Formula	Case	Functional	Hirshfeld charge on the Y atom [e]	Hirshfeld charge on the amido ligand [e]	Hirshfeld charge on each isopropoxo ligand [e]
gaseous Y(NH2)(OiPr)2	name: amidodiisopropoxoyttrium	ωB97X-D3(BJ)	0.92	-0.30	-0.31